Computed values

* second intermediate in the aqueous cleavage of the Si-As bond of SiH2(OH)-AsH2 (a cluster model of arsenic-doped silicon) by F⁻, 3 further explicit waters, etchant at 1 mol/L, associative path; at this point: with the bond broken and a new group on the center: ωB97M-V/SMD//B3LYP-D4 IAO charge on the central Si atom 1.44 e, q_IAO(leaving As) -0.70 e, Si-F WBO (newly formed bond) 0.59
* third transition state in the aqueous cleavage of the Si-Si bond of Si(SiH3)2(OH)-SiH3 (a cluster model of silicon) by F⁻, 2 further explicit waters, etchant at 1 mol/L, associative path; at this point: H transfer: ωB97M-V/SMD//B3LYP-D4 IAO charge on the central Si atom 1.11 e, q_IAO(leaving Si) -0.09 e
* fourth transition state in the aqueous cleavage of the Si-N bond of SiF3-NHSi(OH)3 (a cluster model of silicon nitride) by HF, 3 further explicit waters, etchant at 1 mol/L, associative path; at this point: Si-N breaks: ωB97M-V/SMD//B3LYP-D4 IAO charge on the central Si atom 2.08 e, q_IAO(leaving N) -1.05 e
* the third transition state in the aqueous cleavage of the Si-Si bond of Si(GeH3)2(OH)-SiH3 (a cluster model of SiGe) by OH⁻, 3 further explicit waters, etchant at 1 mol/L, associative path; at this point: H transfer: ωB97M-V/SMD//B3LYP-D4 IAO charge on the central Si atom 1.14 e, q_IAO(leaving Si) -0.05 e